Calculated properties

Within LDA on r2SCAN+rVV10 geometries, a shorted capacitor of wurtzite GaN (0001) between VO2-ended SrVO3(001) electrodes (8 cation planes thick, cubic perovskite SrVO3 strained to fit the film, abrupt single-domain model) (remark: the same calculation in r2SCAN+rVV10 missed its lab check; an electrode reconstructed; sensitive to spin; a band edge is near the Fermi level in r2SCAN+rVV10, so carriers may spill into the film; includes any change in the interface's bonding) is found to have a change in the electron barrier on polarization switching (pointing away from the electrode minus toward it) of 1.47 eV.
Within LAK on r2SCAN geometries, an O atom (bonded to 2 In and 2 Zn; 3.23 Å from the defect) at an O vacancy (charge +2; the missing O was bonded to 2 In and 2 Zn; nearest metals In at 2.2 Å, Zn at 2.3 Å, Zn at 2.5 Å, In at 2.7 Å and Zn at 2.9 Å) in a-InZnO (In:Zn = 1:1) (remark: such values missed their lab check; a learned potential made the glass; includes a lasting rearrangement of the glass) is found to have a quadrupole coupling C_Q of ¹⁷O of -1.79 MHz.
Within HSE06, the (Ge$_{\mathrm{Al}}$–V$_{\mathrm{N}}$) defect complex in w-AlN (M$_{tot}$ = 1 μ_B at q = -1, M$_{tot}$ = 0 μ_B at q = -2, metastable state at q = -2) (remark: one charge is never the lowest (negative U); such values missed their lab check) is found to have a relaxation energy (charge -1, from the geometry of charge -2) of 0.95 eV, a Huang Rhys factor (charge -1, from the geometry of charge -2) of 25, an effective phonon energy (charge -1, along the -1/-2 configuration coordinate) of 32 meV, a relaxation energy (charge -2, from the geometry of charge -1) of 0.79 eV, a Huang Rhys factor (charge -2, from the geometry of charge -1) of 22 and an effective phonon energy (charge -2, along the -1/-2 configuration coordinate) of 30 meV.
Within r2SCAN molecular dynamics, the recoil ejection of F from the surface of H-covered Si(111) (one H on each first-layer Si) after incorporating 5.2 HF units per nm² of surface (single trajectory, topmost F bonded to 1 surface Si atom and given 8.741 eV of kinetic energy along the outward normal, 1.15 nm² supercell, T = 0 K) is found to have a force pulling the F back (at 5.89 fs) of 4.18 eV/Å, a force pulling the F back (at 12.63 fs) of 3.81 eV/Å, a force pulling the F back (at 20.68 fs) of 2.95 eV/Å, a force pulling the F back (at 29.68 fs) of 1.85 eV/Å, a force pulling the F back (at 41.68 fs) of 1.10 eV/Å and a force pulling the F back (at 55.18 fs) of 0.63 eV/Å.
Within HSE06, interstitial In near the interface of amorphous HfO2 on amorphous InGaZn4O7 (4.4 Å into the amorphous InGaZn4O7 from interface 1, bonded to 5 O at charge +3) (remark: one site in one model; the defect moves or rebonds away from this site) is found to have a net spin moment (charge state +3) of 0.00 μB, a length of the In atom's shortest bond, to O (charge state +3) of 2.059 Å and an intrinsic atomic orbital (IAO) charge of the In atom (charge state +3) of 1.11 e.
Within DD-RSH-CAM, Ru on Pb's site in rock-salt PbSe in Fm-3m (remark: this method missed its lab check) is found to have a highest stable charge of 1 e and a lowest stable charge of 0.00 e.
An O atom (bonded to 2 Ga and 1 Zn; to 3 Ga without the defect; 3.07 Å from the defect) at interstitial H (charge +1; as a hydroxyl; nearest metals Ga at 2.2 Å, Ga at 2.4 Å, Ga at 2.6 Å, Ga at 3.1 Å and Zn at 3.3 Å) in a-GaZnO (Ga:Zn = 2:1) was studied in LAK on r2SCAN geometries (remark: such values missed their lab check; a learned potential made the glass), where its quadrupole coupling C_Q of ¹⁷O equals -4.40 MHz.
Within r2SCAN+rVV10, Br adsorbed on clean Rh(111), coverage 1.3 nm⁻² (0.75 nm^2 surface supercell) (remark: its electronic state is in doubt; r2SCAN+rVV10's magnetism here may be an artefact) is found to have a mean Bader charge (added Br bonded to 3 Rh, in an fcc hollow) of -0.28 e and a mean Br-Rh bond length (added Br bonded to 3 Rh, in an fcc hollow) of 2.544 Å.
Ag→Al substitution (Ag in place of Al) at the Σ3 (111)[1-10] symmetric tilt GB in CsCl-structure RuAl (segregation site: most open Al, boundary area per solute atom = 0.62 nm²) was studied in r2SCAN (remark: not checked against measurements), where its segregation energy from a substitutional site in bulk RuAl (negative if bound) equals -1.33 eV.
a short-circuited metal-insulator-metal stack (metal: Mo(110), insulator: wurtzite Al$_{0.67}$Sc$_{0.33}$N(0001)) (8 cation planes thick, ordered alloy with zigzag chains of the rarer cation, bcc Mo strained to fit the film, abrupt single-domain model, with 1/3 H added for each outermost cation at its top interface, polarized toward the top interface, planes counted from the interface that the polarization points away from) was studied in r2SCAN+rVV10 (remark: not checked against measurements), where its mean cation Bader charge in cation plane 7 equals 2.22 e and its mean cation Bader charge in cation plane 8 equals 2.04 e.
The (Ga$_{\mathrm{Zr}}$–V$_{\mathrm{O}}$) defect complex in monoclinic ZrO$_{2}$ (charge -2, spin 1/2, on the O site with 3 Zr at a mean 2.09 Å, about C1 symmetry, nucleus: Zr with 7 O at 2.09 to 2.27 Å, 3.36 Å from the atom with the most spin) was studied in r2SCAN on HSE06 geometries, where its net spin on the atom (in its Voronoi cell) equals 0.087 electrons.
Within HSE06 on r2SCAN+rVV10 geometries, HfO$_{2}$ + 6.25 at.% Ti (cation basis), orthorhombic Pbca, antipolar (in-plane cell vectors of the polar phase's (111) plane scaled by -2% biaxial strain, own orientation of lowest energy, one special quasi-random Hf$_{30}$Ti$_{2}$O$_{64}$ cell) (remark: not checked against measurements) is found to have an energy relative to the polar Pca21 film of -22.4 meV per formula unit.
Within r2SCAN with semicore states, an In atom (bonded to 5 O at 2.09 to 2.21 Å) in amorphous multicomponent oxide with In, Ga and Zn cations in a mole ratio of 3:1:1 (pristine, quenched model 7) (remark: such values missed their lab check, which had only other elements; a learned potential made the glass) is found to have a quadrupole coupling C_Q of ¹¹⁵In of 302 MHz.
A Zn atom (with a share of the trapped electrons; neighbours O at 1.93 and 1.98 Å; nearest metal Zn at 2.47 Å; 1.63 Å from the defect) at an O vacancy with one H 4.2 Å away (charge -1; as H on metal; the missing O was bonded to 1 Ga and 3 Zn; the metals nearest to the vacant site are Zn at 1.4 Å, Zn at 1.4 Å, Zn at 1.6 Å, Zn at 3.4 Å and Zn at 3.4 Å) in amorphous In-Ga-Zn oxide (In:Ga:Zn = 1:3:6) was studied in LAK ΔSCF on r2SCAN geometries (remark: not checked against measurements; a learned potential made the glass; metals trap two of the electrons, and in HSE06 such forms are almost never as stable as charge +1; without the cell's charged background, about 0.2 eV higher per unit of positive charge), where its core-level Zn 2p binding-energy shift (relative to its element's mean in the defect-free film) equals 0.09 eV.
A surface Ga atom (bonded to 3 N, and to O of the adsorbate; level with the adsorbate-free surface's top heavy atom) beside intact adsorbed W(CO)6 on pristine GaN (10-10) facet (adsorbate coverage of 1.01 per nm²) was studied in HSE06 ΔSCF on r2SCAN+rVV10 geometries (remark: its lab check passed, but had no case like this; its calibration, in a metal, may not carry over; at best metastable, as a reacted form is lower), where its core-level Ga 2p3/2 binding energy (from the vacuum level of the adsorbate-free surface, calibrated to one measured line) equals 1122.00 eV.
Within r2SCAN + Kubo-Greenwood on PBEsol geometries, randomly distributed substitutional Rh on Cu sites in Cu in Fm-3m (defect-to-lattice-site ratio 2.9:100, frozen ions, orientationally averaged) is found to have a residual resistivity of 9.4 μΩ cm and a residual resistivity per defect concentration of 3.3 μΩ cm per % of sites.
a free-standing HfO$_{2}$ slab (parent phase: cubic Fm-3m, orientation: (100), cation layers: 6) (double-sided H$_{2}$O adsorption, 2 per side per 25 Å² cell) was studied in LDA on r2SCAN+rVV10 geometries (remark: not checked against measurements; the film left that phase as it relaxed, and what it became depends on the search; sensitive to the arrangement of H), where its magnitude of the difference between its faces' vacuum levels equals 1.15 eV.
Within transition-state theory on r2SCAN+rVV10, one H2O molecule in non-crystalline Na$_{2}$Si$_{2}$O$_{5}$ (remark: not checked against measurements; a learned potential made the glass; for the intact gas, which may also react with the glass; uncertain by an order of magnitude or more; a real film may be far more permeable; in some cells one of the path's saddles is unconfirmed, so the barrier may be too low, or a lower path may be missing) is found to have a log10 of the permeability in mol/(m s Pa) (dilute gas, 200 °C, median over 5 cells) of -18.1 and a log10 of the permeability in mol/(m s Pa) (dilute gas, 400 °C, median over 5 cells) of -17.5.
Within PBEsol on HSE06 geometries, the point defect Rh$_{\mathrm{Si}}$ in beta-Si$_{3}$N$_{4}$ in P6$_{3}$/m (charge 0, spin 1/2, about Cs symmetry, nucleus: N with 2 Si at 1.71 to 1.72 Å and 1 Rh at 1.84 Å, 1.84 Å from the atom with the most spin) is found to have an isotropic ¹⁴N hyperfine coupling a of 11.8 MHz, an axial ¹⁴N hyperfine coupling b (A∥ = a + 2b) of 5.24 MHz, a quadrupole coupling eQVzz/h of ¹⁴N of 0.69 MHz and a net spin on the atom (in its Voronoi cell) of 0.085 electrons.
An ordered substitutional alloy with N occupying 1/8 of the As sites in gallium arsenide GaAs in F-43m (cell formula Ga$_{8}$As$_{7}$N, SG F-43m, charge 0, tensile axis [111], other σ$_{ij}$ = 0) was studied in r2SCAN (remark: the structure may change to another form before the highest stress), where its distance between the Ga-N neighbours that the load stretches most (at 6.6% tensile strain) equals 3.287 Å, its distance between the Ga-N neighbours that the load stretches most (at 9.1% tensile strain) equals 3.543 Å, its distance between the Ga-N neighbours that the load stretches most (at 11.6% tensile strain) equals 3.727 Å, its distance between the Ga-N neighbours that the load stretches most (at 14.1% tensile strain) equals 3.865 Å, its distance between the Ga-N neighbours that the load stretches most (at 16.6% tensile strain) equals 4.039 Å and its distance between the Ga-N neighbours that the load stretches most (at 19.1% tensile strain) equals 4.181 Å.
Within HSE06, an O vacancy with added 2 H near the interface of SiO2 on relaxed Si0.5Ge0.5(001) (0.0 Å into the amorphous SiO2 from interface 1) (remark: one site in one model; the passivant doesn't stay bonded at the defect) is found to have a net spin moment (charge state +1) of 1 μB and a largest Hirshfeld spin of one atom, on Si (charge state +1) of 0.53 μB.
the three-step Ni(Me-AMD)2/Al(CH$_{3}$)$_{3}$/H$_{2}$ thermal ALD process for NiAl on Al-terminated NiAl(100) (doses: 10 Pa for 2 s then 100 Pa for 10 s then 100 Pa for 10 s, with 5 s purges, Me-amd: N,N'-dimethylacetamidinate) was studied in a mean-field microkinetic model on RPBE//rev-vdW-DF2 (worse than guessing on published processes) (remark: this model missed its lab check; growth from the precursor alone may be false; the precursor already loosens a ligand as it lands; the model has no sink for the precursor's carbon, so any that stays limits growth; unlimited, CVD-like growth from an endless supply of gas, off the film's composition), where its net Al growth per cycle (400 °C) equals 180 atoms/nm² and its net Ni growth per cycle (400 °C) equals 18000 atoms/nm².
An O atom (bonded to 3 In and 1 Ga; 3.79 Å from the defect) at interstitial H (charge -1; as H on metal; nearest metals Ga at 1.6 Å, In at 2.3 Å, In at 3.0 Å, Ga at 3.4 Å and In at 3.5 Å) in a-InGaO (In:Ga = 3:1) was studied in r2SCAN (remark: such values missed their lab check; a learned potential made the glass; usually not the lowest form at this charge; includes a lasting rearrangement of the glass), where its quadrupole coupling C_Q of ¹⁷O equals -3.18 MHz and its field-gradient asymmetry η equals 0.86.
Within rev-vdW-DF2, an ordered monolayer of the thiol C18H38S (R-SH → RS* + ½ H2, R = octadecyl) on bare Mo$_{2}$N(001) in its β phase (3.69 molecules/nm², 2 per cell) (remark: not checked against measurements; r2SCAN+rVV10's magnetism here may be an artefact) is found to have a work function of the uncoated surface of 4.13 eV.
Within DD-r2SCAN + one-dimensional multiphonon theory with HSE06 coupling, Cr on Zn's site in zinc-blende ZnS in F-43m (net spin 3 μB at charge +1 and 4 μB at charge 0) (remark: from an extrapolated curve; such values missed their lab check badly, and real capture can be far faster) is found to have a direct multiphonon capture cross-section at 300 K (hole capture at charge 0) of 2.1e-17 cm².
The removal of one surface atom as GeH4(g) on initially bare Si0.5Ge0.5(100), with buckled dimers (p(2×2)), after adsorbing 4.9 H per nm² (1.23 nm² cell) was studied in RPBE//r2SCAN+rVV10 (remark: not checked against measurements; an upper bound; one random arrangement of the alloy), where its removal energy (at the easiest site found, with any ligands taken from the surface) equals 3.74 eV.
Within optB88-vdW//rev-vdW-DF2, H$_{2}$ on the TMM-covered Ru(10-15) surface (3.0 TMM nm⁻²) (1.35 nm² cell, tmm: trimethylenemethane) (remark: the same calculation in rev-vdW-DF2 missed its lab check on clean surfaces; the search may have missed a lower arrangement of the layer) is found to have an adsorption energy (negative if bound) of -0.28 eV.
One impact of a neutral 25 eV Ar atom on rearranged amorphous SiO$_{2}$ with F (θ = 0°, impact point 0.1 Å from the uppermost Si atom, impact parameter 0.89 Å to an F at +0.8 Å and 0.10 Å to an Si at −0.4 Å relative to the top, T$_{s}$ = 0 K, at the instant of maximum projectile force) was studied in r2SCAN (remark: not checked against measurements; one trajectory, not a mean; a learned potential made the glass), where its potential energy (relative to the slab at rest and the projectile far away) equals 7.09 eV.
tetragonal (P42/nmc) HfO$_{2}$ co-doped with 3.12 at.% Mg and 3.12 at.% Mo (cation basis) (σ = 0, single SQS configuration, Hf$_{30}$MgMoO$_{64}$) was studied in r2SCAN+rVV10, where its mean Bader charge of Mg equals 1.77 e, its mean Bader charge of Hf equals 2.74 e, its mean Bader charge of Mo equals 2.81 e and its mean Bader charge of O equals -1.36 e.
the aqueous cleavage of the Si-Si bond of SiH(OH)2-SiH3 (a cluster model of silicon) by HF with H3O⁺ (3 further explicit waters, etchant at 1 mol/L, its parts already together, an alternative to the lowest path found, associative path) was studied in PBE0-D3(BJ)/SMD//B3LYP-D4 (remark: this method missed its lab check), where its Gibbs energy barrier at 25 °C (largest rise from the reactants or any minimum reached first) equals 102.3 kJ/mol.
the gas-phase dissociative electron attachment e⁻ + In(OH)(Me-amd)2 → In(Me-amd)2 + OH⁻ (Me-amd: N,N'-dimethylacetamidinato) was studied in ωB97M-V//ωB97X-D3(BJ) (remark: not checked against measurements), where its thermochemical threshold energy at 0 K equals 2.24 eV.
Within HSE06, N on S's site in 2H-WS2 in P63/mmc (2H polytype, at the measured lattice, charge 0, C3v symmetry, local vibrational mode: the 3rd highest of 3, mostly of atoms other than the defect's N, in a phonon gap) (remark: its lab check passed, but had no case like this) is found to have a harmonic wavenumber of 200 cm-1.